Crystal	Symmetry	Method	ΔE<sub>f</sub> [eV/atom]
V<sub>2</sub>CsOSe<sub>2</sub>	P4/mmm, No. 123	r²SCAN+rVV10	-1.71